Computed values

We ran ωB97X-D3(BJ) on the gas-phase protolysis BCl3 + CH3SH → BCl2SCH3 + HCl and found that its reacting B-Cl bond length in reactant 1 is 1.74 Å, its Mayer bond index for the B-Cl bond that reacts in the first reactant is 1.33, its Hirshfeld charge of B in the first reactant is 0.16 e, its r(H-S) for the reacting bond of reactant 2 is 1.34 Å and its BO_Mayer(H–S) of the reacting bond in reactant 2 is 0.98.

We ran ωB97X-D3(BJ) on the reactant complex (RC) for the ligand-exchange reaction SnHCl3 + BH3 → SnH2Cl2 + BH2Cl in the gas phase (calculated as a singlet) and found that its d(B–Cl) for the bond formed by the reaction is 3.70 Å and its MBO(B–Cl) for the bond formed during the reaction is 0.00.